DFT results

[LDA] CSe2 [Cmce], at 0.5 GPa (remark: doubtful: it relaxed to a cell whose proportions differ from the given one's by over 8%): volume = 23.8 Å³/atom
[PBEsol+D3] AuRbSe₂Te [C2/c] (remark: doubtful: the gap is so narrow that the bands may be inverted): hole mass (harmonic mean over directions) = 0.490 m_e